Computed values

1. CaMg$_3$Rh$_2$ in P6/mmm: DFT-r2SCAN formation enthalpy -0.4 eV per atom
2. AgZn2WO6 in P1: DFT-r2SCAN formation enthalpy -1.6 eV per atom
3. Cr$_2$Ni$_3$Pt$_3$ in Pmmm: DFT-r2SCAN formation enthalpy -0.2 eV per atom
4. La$_3$Mg$_2$TaO$_9$ in P2$_1$/c: DFT-r2SCAN formation enthalpy -3.5 eV per atom
5. Na$_3$Sc$_3$ZrTe$_8$ in R-3m: r2SCAN+rVV10 formation enthalpy -1.3 eV per atom
6. LaAg$_3$Ga in Cm: DFT-r2SCAN formation enthalpy -0.3 eV per atom
7. MoPd$_6$Cu in P4/mmm: DFT-r2SCAN formation enthalpy -0.1 eV per atom
8. TiRhIr in P63/mmc: DFT-r2SCAN formation enthalpy -0.8 eV per atom
9. Sc3AuC in I4/mcm: DFT-r2SCAN formation enthalpy -0.8 eV per atom
10. Y$_2$Ir$_3$Sn$_5$ in Cmc2$_1$: DFT-r2SCAN formation enthalpy -0.7 eV per atom
11. Sc5Fe in C2/m: DFT-r2SCAN formation enthalpy 0.1 eV per atom
12. La$_2$Ni$_4$AuSb$_3$ in P-4m2: DFT-r2SCAN formation enthalpy -0.7 eV per atom
13. C$_{13}$H$_{18}$N$_2$O$_4$ in Cc: r2SCAN+rVV10 formation enthalpy -0.3 eV per atom
14. Cs$_2$MnO$_4$ in Cc: r2SCAN+U formation enthalpy -1.7 eV per atom
15. C4H6O7Sr in P21: r2SCAN+rVV10 formation enthalpy -1.2 eV per atom
16. RbCOF3 in P21/c: DFT-r2SCAN formation enthalpy -2.1 eV per atom
17. NiInTe$_2$ in I-42d: r2SCAN+rVV10 formation enthalpy -0.2 eV per atom
18. Ca$_3$Ni$_2$Si$_7$ in Cmmm: DFT-r2SCAN formation enthalpy -0.4 eV per atom
19. Rb2TiIBr5 in I4mm: r2SCAN+rVV10 formation enthalpy -1.6 eV per atom
20. HfPt$_3$Al in C2/m: DFT-r2SCAN formation enthalpy -1.1 eV per atom
21. NiCu$_2$Zn$_2$ in Cmmm: DFT-r2SCAN formation enthalpy -0.1 eV per atom
22. Ca$_2$RhPdN in P4/mmm: DFT-r2SCAN formation enthalpy -0.7 eV per atom
23. Sc$_2$W$_4$Si$_5$ in Ibam: DFT-r2SCAN formation enthalpy -0.5 eV per atom
24. LaMgSi in C2/m: DFT-r2SCAN formation enthalpy -0.5 eV per atom
25. Cs$_4$Zr$_3$Se$_{14}$ in C2/c: r2SCAN+rVV10 formation enthalpy -1.2 eV per atom
26. SrCeSiO$_5$ in C2/c: DFT-r2SCAN formation enthalpy -3.3 eV per atom
27. CdC$_{10}$N$_2$H$_8$Br$_2$ in Cmmm: r2SCAN+rVV10 formation enthalpy -0.1 eV per atom
28. Be2B24C in C222: DFT-r2SCAN formation enthalpy -0.1 eV per atom
29. KCd$_2$GaO$_4$ in I-42m: DFT-r2SCAN formation enthalpy -1.6 eV per atom
30. NbI$_2$Br$_2$Cl in P-1: r2SCAN+rVV10 formation enthalpy -0.9 eV per atom
31. Sr3IrGe3 in Cmcm: DFT-r2SCAN formation enthalpy -0.6 eV per atom
32. Ca$_2$InSn$_3$ in Cmmm: DFT-r2SCAN formation enthalpy -0.5 eV per atom